DFT results

When FeNa2H4 [No. 69] (spins 120° spiral) is calculated with PBEsol, the magnetic moment per atom is 0.00 Bohr magnetons per atom.
We ran r2SCAN on La3CoInS7 [P63] (spins ferromagnetic) and found that its magnetic moment per atom is 0.19 Bohr magnetons per atom.
When NiPt6Fe [No. 123] (-2% biaxial strain in the (001) plane) is calculated with PBEsol+SOC, the magnetic moment per atom is 0.56 Bohr magnetons per atom.
We ran r2SCAN+SOC on NiAu6Fe2 [No. 12] and found that its magnetic moment per atom is 0.81 Bohr magnetons per atom.